crystal & case & functional & length of the new Hf-Si bond in the product [Å] \\
\hline
H–Si(110) (every top-layer Si singly H-terminated) & reaction Si-H* + Hf(MeCp)2Me(OMe) → Si-Hf(MeCp)2(OMe)* + CH4 (Hf(MeCp)2Me(OMe) = methoxo(methyl)bis(methylcyclopentadienyl)hafnium), 1.25 nm² cell & r²SCAN+rVV10 & 3.04 \\